First-principles data

formula & space group & system & theory & remark & E$_f$ [eV] \\
\hline
Y2Rh3Si & P63/mmc & neutral Rh-on-Y antisite, 36-atom cell, from the pure elements & r2SCAN+SOC & doubtful: it includes the strain energy of another functional's geometry & 1.69 \\
Cd2SSe & I41/amd & neutral Cd interstitial, 32-atom cell, from the pure elements & MS0 & doubtful: it includes the strain energy of another functional's geometry & 1.93 \\
In$_3$SbSe$_2$ & I4/mmm & neutral Se on the Sb site, 30-atom supercell, referenced to the pure elements & DFT (r2SCAN) & - & -0.77 \\
BiGaO$_3$ & Pnma & neutral Ga on the Bi site, 40-atom supercell, referenced to the pure elements & DFT (r2SCAN) & - & -0.69 \\
InGa$_4$As$_5$ & I$\bar{4}$m2 & neutral vacant As site (site 3 of 3), 30-atom supercell, referenced to the pure elements & MS1 & doubtful: it includes the strain energy of another functional's geometry & 3.52 \\
Sr$_2$Rh$_4$Sn$_3$Bi & P$\bar{4}$m2 & neutral vacant Sr site, 30-atom supercell, referenced to the pure elements & optB88-vdW & doubtful: it includes the strain energy of another functional's geometry & 3.35 \\
Cs$_2$NbBr$_2$I$_4$ & I4/mmm & neutral Br self-interstitial, 36-atom supercell, referenced to the pure elements & hybrid DFT (HSE06) & doubtful: it includes the strain energy of another functional's geometry & 0.18 \\
NbCoAl$_5$ & P4/mmm & neutral Co on the Al site (11-fold site), 28-atom supercell, referenced to the pure elements & DFT (PBEsol) & doubtful & -0.12 \\